Computed values

TaIrCo4 in F-43m, Co-site Rh, substituted fraction x = 1/16
functional: DFT-PBEsol
mean density of states in a window of roughly ±0.4 eV centred on E_F: 1.371 states/eV per atom
spin polarization P close to the Fermi level: -44.88 %
total spin magnetic moment of the cell: 19.47 μB
largest local magnetic moment (spin contribution): 1.311 μB

Y2PtCu4Ga3 in P-4m2
functional: r2SCAN+SOC
mean density of states in a window of roughly ±0.4 eV centred on E_F: 0.498 states/eV per atom

Ca3Mg3In8 in C2/m, neutral O interstitial, 28-atom cell
functional: DFT-PBEsol
mean density of states in a window of roughly ±0.4 eV centred on E_F: 0.331 states/eV per atom

Zn13Al2 in R-3m, neutral Zn monovacancy (6-fold site), 30 atoms per supercell
functional: HISS
mean density of states in a window of roughly ±0.4 eV centred on E_F: 0.299 states/eV per atom

Al2AsSb in R-3m, Sb-site Bi, substituted fraction x = 1/13
functional: MS1
mean density of states in a window of roughly ±0.4 eV centred on E_F: 0.341 states/eV per atom

Hf2ZrTaS8 in Cm, S-site As (site 6 of 8), substituted fraction x = 1/16
functional: OFR2
mean density of states in a window of roughly ±0.4 eV centred on E_F: 0.231 states/eV per atom

ZrTi2PdSi4 in Pm, Ge substituting for Si (next to 2 Pd, 2 Si and 4 Ti), 12.5% Ge
functional: DFT (LDA)
mean density of states in a window of roughly ±0.4 eV centred on E_F: 0.522 states/eV per atom

purple gold (AuAl2), Au-site Sc, substituted fraction x = 1/16
functional: BEEF-vdW
remark: doubtful
mean density of states in a window of roughly ±0.4 eV centred on E_F: 0.303 states/eV per atom

LuB2C in Pbam, Ge substituting for C, 1 in 8
functional: DFT-PBEsol
mean density of states in a window of roughly ±0.4 eV centred on E_F: 0.187 states/eV per atom

Ba9In4N in P-1, neutral Ba antisite on the In site, 28 atoms per supercell
functional: r2SCAN+SOC
mean density of states in a window of roughly ±0.4 eV centred on E_F: 0.890 states/eV per atom

Ca3Mg2Al7 in C2/m, Ga substituting for Al (6-fold site), 1 in 21
functional: DFT-PBEsol
mean density of states in a window of roughly ±0.4 eV centred on E_F: 0.425 states/eV per atom

AmP in Fm-3m, neutral P vacancy, 32-atom cell
functional: DFT (LDA)
mean density of states in a window of roughly ±0.4 eV centred on E_F: 2.063 states/eV per atom
spin polarization P close to the Fermi level: 95.11 %
total spin magnetic moment of the cell: 98.71 μB
largest local magnetic moment (spin contribution): 5.818 μB

In3SbSe2 in I4/mmm
functional: SOGGA
remark: doubtful
mean density of states in a window of roughly ±0.4 eV centred on E_F: 0.306 states/eV per atom

NbSn2S6 in R-3, neutral Sn interstitial, 36-atom cell
functional: r2SCAN+D3(BJ)
mean density of states in a window of roughly ±0.4 eV centred on E_F: 0.268 states/eV per atom

W2Ru5Cu in Amm2
functional: DFT-HSE06
mean density of states in a window of roughly ±0.4 eV centred on E_F: 0.531 states/eV per atom

SnGe13 in P1, Ga substituting for Ge (site 12 of 13), 1 in 26
functional: DFT-r2SCAN
mean density of states in a window of roughly ±0.4 eV centred on E_F: 0.135 states/eV per atom

Zr2Ni2P3 in P-1, Fe substituting for Ni (site 1 of 2), 1 in 8
functional: DFT (LDA)
mean density of states in a window of roughly ±0.4 eV centred on E_F: 0.500 states/eV per atom

TiNb3CN3 in Pm-3m, C-site P, substituted fraction x = 1/4
functional: AM05
mean density of states in a window of roughly ±0.4 eV centred on E_F: 0.423 states/eV per atom

PtSnNb2S8 in Pm
functional: optB88-vdW
mean density of states in a window of roughly ±0.4 eV centred on E_F: 0.342 states/eV per atom

ZrTi2N4 in Cmcm, Ga substituting for Ti, 1 in 12
functional: optB88-vdW
mean density of states in a window of roughly ±0.4 eV centred on E_F: 0.140 states/eV per atom

Fe11Si in C2/m, Fe-site Os (site 1 of 5), substituted fraction x = 1/33
functional: HSEsol
mean density of states in a window of roughly ±0.4 eV centred on E_F: 0.386 states/eV per atom
spin polarization P close to the Fermi level: -38.83 %
total spin magnetic moment of the cell: 90.32 μB
largest local magnetic moment (spin contribution): 3.084 μB

Zr3Ti3Ge2P in P-62m, neutral interstitial B, 27 atoms per supercell
functional: SOGGA11
mean density of states in a window of roughly ±0.4 eV centred on E_F: 0.539 states/eV per atom

Ba2Ag2Al2GaSn3 in C2
functional: BEEF-vdW
mean density of states in a window of roughly ±0.4 eV centred on E_F: 0.372 states/eV per atom

ScZn2Ga in P4/mmm, Ga-site Ge, 12.5% Ge-doped
functional: DFT-HSE06
mean density of states in a window of roughly ±0.4 eV centred on E_F: 0.409 states/eV per atom

TiV3O6 in R3m, neutral interstitial C, 30 atoms per supercell
functional: DFT-PBEsol
remark: doubtful
mean density of states in a window of roughly ±0.4 eV centred on E_F: 0.412 states/eV per atom
spin polarization P close to the Fermi level: -31.67 %
total spin magnetic moment of the cell: 0.508 μB
largest local magnetic moment (spin contribution): 1.155 μB

HfTa4Si3 in I4/mcm
functional: DFT-PBEsol
mean density of states in a window of roughly ±0.4 eV centred on E_F: 0.580 states/eV per atom
Hill-averaged shear modulus G_H: 103.0 GPa
Hill-averaged Young's modulus: 264.6 GPa
stiffness matrix element C11: 398.6 GPa
stiffness matrix element C12: 140.0 GPa
stiffness matrix element C13: 114.9 GPa

La4Ge3 in I-43d, neutral Ge monovacancy, 28 atoms per supercell
functional: DFT-HSE06
remark: doubtful
mean density of states in a window of roughly ±0.4 eV centred on E_F: 0.587 states/eV per atom

Au5Ag4In2 in Pbam, neutral Au monovacancy (next to 8 Ag and 4 Au), 44 atoms per supercell
functional: EV93
mean density of states in a window of roughly ±0.4 eV centred on E_F: 0.290 states/eV per atom

Pd3Se4 in R-3m
functional: rMS-RPBEl
mean density of states in a window of roughly ±0.4 eV centred on E_F: 0.373 states/eV per atom

Y2Pd6B in P4/mmm, neutral Y monovacancy, 36 atoms per supercell
functional: DFT-PBEsol
mean density of states in a window of roughly ±0.4 eV centred on E_F: 0.283 states/eV per atom

ScMn4Al8 in C2/m, Al-site Tl (12-fold site), substituted fraction x = 1/16
functional: DFT-r2SCAN
mean density of states in a window of roughly ±0.4 eV centred on E_F: 0.590 states/eV per atom

BaSr3Ca2Tc2O12 in P-4
functional: HSE12s+SOC
remark: doubtful: the run may have ended in a false, metastable or unconverged electronic or spin state
mean density of states in a window of roughly ±0.4 eV centred on E_F: 0.259 states/eV per atom